Ti2TaO2N (space group Amm2), partner: Ag(111), face: (0 1 0)
functional: r2SCAN meta-GGA
W_adh with Ag(111) (DFT, r²SCAN): 0.98 J/m^2
wetting ratio W_ad/2γ with Ag(111) (r²SCAN): 0.54
interface energy γ_int with the (111) face of silver from r²SCAN: 1.97 J/m^2